Co7Fe (P-6m2) / HSE06 / calculated energy gap 0.0 eV
Pb4SSe2Te (C2/m) / PBEsol / calculated energy gap 0.3 eV
Mo2Te2SeS, sheet / HSE06 / calculated energy gap 1.8 eV
CuCrTi3Te8 (R3m) / vdW-DF-C09 (remark: doubtful: it includes the strain energy of another functional's geometry) / ΔE_mix vs. F-43m Ti4CuTe8 and F-43m Cr4CuTe8 -5.558 meV per atom
SnV4Ta3 (P4/mmm), neutral Ta vacancy defect (site 3 of 3), 32 atoms/cell / LDA / electronic density of states near the Fermi level (within about 0.4 eV) 1.230 states/eV per atom
Al5V4 (I4/mmm), (0 0 1) surface plane, 7.1 Å thick layer / HSE06 / electronic density of states near the Fermi level (within about 0.2 eV) 0.393 states/eV per atom
stannite Cu2HgSnSe4 (I-42m), Al substituting for Sn, 1 in 4 / r²SCAN / unit-cell parameter a 5.811 Å / unit-cell parameter c 11.48 Å / average distance from the dopant site to its 4 nearest neighbors 2.414 Å / change in average atomic volume -1.866 %
Ti5P3 (P63/mcm), Ta substituting for Ti (5-fold site), 1 out of 20 / optPBE-vdW (remark: doubtful: it includes the strain energy of another functional's geometry) / substitution energy 0.8 eV